Simulation summary

Task: estimate the DD-r2SCAN result for a pair made of an aluminum substitutional on silicon and interstitial hydrogen (Al_Si–H_i) in 3C-CSi in F-43m, #216 (in its lowest form at each charge) (remark: not checked against measurements).
Answer: minimum principal component of the elastic dipole tensor for q = 0 (positive = expansive) 3.9 eV, intermediate eigenvalue of the elastic dipole tensor in charge state 0 (positive for lattice expansion) 10.1 eV and maximum eigenvalue of the elastic dipole tensor Pij for q = 0 (positive = expansive) 12.3 eV